At the PBEsol on r²SCAN+rVV10 geometries level, perovskite-phase SrTiO₃ with Na occupying 1 of the Sr sites and Ta occupying 1 of the Ti sites in 8 formula units (Cm (No. 8), single SQS cell at zero stress, a ≤ b ≤ c in the pseudocubic setting) (remark: not checked against measurements) shows a mean Born dynamical charge of oxygen in the a direction of -3.14 e, an average Born dynamical charge of O along b of -3.14 e and a mean cc component of the Born effective charge tensor of O of -3.14 e.